Calculated properties

- C12H12Cl4N2Ni (space group P-1), constrained to the C12H12Cl4N2Pd lattice: r2SCAN+rVV10 (remark: doubtful) directionally averaged hole effective mass (harmonic mean) 4.039 m_e
- TiMnF6 (space group P-1), (010) plane strained biaxially by -3%, remaining dimensions unchanged: hybrid DFT (HSE06) (remark: doubtful) directionally averaged hole effective mass (harmonic mean) 1.873 m_e